| compound | space group | functional | r2SCAN-calculated ε_inf |
|---|---|---|---|
| strontium hydride (SrH₂) | Fm3̄m, #225 | r²SCAN | 3.39 |
| tetragonal BiOBr | P4/nmm | r²SCAN | 5.93 |
| Cs2 F6 Po1 | Fm3̄m, #225 | r²SCAN | 2.19 |
| hexagonal perovskite Ba₅Ta₄O₁₅ | - | r²SCAN | 4.39 |
| Au1 Nb1 O4 Tl2 | Amm2, #38 | r²SCAN | 6.89 |
| TlBiHgTe3 | Cmcm | r²SCAN | 17.91 |
| Br4 H8 N2 | P222₁, #17 | r²SCAN | 3.45 |
| LiBePO4 | R3 | r²SCAN | 2.52 |
| O3 Rb2 Sn2 | R3̄m, #166 | r²SCAN | 4.55 |
| calcium orthogermanate (Ca₂GeO₄) | Pnma, #62 | r²SCAN | 3.01 |
| Li14 O13 Si3 | C2, #5 | r²SCAN | 2.59 |
| lithium tetraborate (Li₂B₄O₇) | C2, #5 | r²SCAN | 2.86 |
| CsLiCd3O4 | Cm | r²SCAN | 4.57 |
| Al2 Hg1 O4 | C2/m, #12 | r²SCAN | 4.06 |
| TlPb2ScS4 | Cmmm | r²SCAN | 10.26 |
| Li2MgHfO4 | I-4m2 | r²SCAN | 3.59 |
| Bi1 Br1 Hg1 S2 | C2/m, #12 | r²SCAN | 8.56 |
| TlTaB2O6 | Pmn21 | r²SCAN | 3.63 |
| Br2 Cl1 Pb1 Tl1 | Cmcm, #63 | r²SCAN | 4.71 |
| K2 Pd1 Se2 | Immm, #71 | r²SCAN | 5.92 |
| thallium pertechnetate (TlTcO₄) | I4₁/a, #88 | r²SCAN | 3.91 |
| Na1 Rb2 S4 Ta1 | C2, #5 | r²SCAN | 3.30 |
| Cu1 Sc1 Se3 Sr1 | P2₁/m, #11 | r²SCAN | 7.39 |
| Ge1 P4 Sr2 | P4̄c2, #116 | r²SCAN | 11.41 |
| lutetium oxychloride (LuOCl) | Amm2, #38 | r²SCAN | 3.47 |
| Cu2 Li4 Se3 | I4̄m2, #119 | r²SCAN | 5.95 |
| Ba1 Ge2 S5 | Fd3̄m, #227 | r²SCAN | 4.62 |
| monoclinic calcium gallate | - | r²SCAN | 3.25 |
| Ba2 Lu1 Nb1 O6 | I4/m, #87 | r²SCAN | 4.54 |
| Ba(AsF6)2 | P-4m2 | r²SCAN | 1.91 |
| Br9 Cs3 Sc2 | P3̄m1, #164 | r²SCAN | 3.43 |
| In1 O4 Pa1 | C2/c, #15 | r²SCAN | 5.18 |